Simulation summary

Q: What does HISS give for tetragonal Co1 Fe1 Ni1 Pt1 (I-4m2, #119)?
A: The theoretical energy gap is 0.00 eV.

Q: What does HISS give for tetragonal H4 Pd1 Rb2 (I4/mmm, #139)?
A: The theoretical energy gap is 4.31 eV.